We ran HISS on Si-on-C substitution near the SiO₂/4H-SiC interface in polar-face model 3 (0.5 Å inside 4H-SiC from interface 2, where its C face (000-1) meets SiO₂, site bonded to 4 Si) (remark: one site in one model; includes a wider rearrangement of the stack; not converged with the cell's size; the same calculation in HSE06 missed its lab check) and found that its transition level above valence band of 4H-SiC (+2/+1) is 0.15 eV and its transition level above valence band of 4H-SiC (+1/0) is 0.80 eV.